bare Mo(110), reaction Mo(CO)6 → Mo(CO)5* + CO* at a full inhibitor layer of butylamine (bound by BuNH2 → C4H10N* + ½ H2; 5.9 per nm²), 1.54 nm² cell, gas at 10 Pa by transition-state theory on optB88-vdW//r2SCAN+rVV10 (remark: not checked against measurements; from a constrained structure, not a true saddle; the inhibitors move aside, over an unknown barrier; the top may be a constrained point on the way into the layer; with estimated vibrations) => Arrhenius activation energy of the reaction from the adsorbed state (250 °C) 3.63 eV, log10 of the rate constant of the reaction from the adsorbed state in s⁻¹ (250 °C) -25.6, log10 of the reaction probability per collision (250 °C) -38.4
free pair of neutral rubidium and rhodium atoms, lowest electronic state found, classical scattering, repulsive part of the potential, vs. center-of-mass energy by scalar-relativistic r2SCAN (remark: not checked against measurements) => momentum-transfer cross section (at 100 eV) 4.58 Å², momentum-transfer cross section (at 300 eV) 3.00 Å², momentum-transfer cross section (at 1000 eV) 1.70 Å², momentum-transfer cross section (at 3000 eV) 0.885 Å²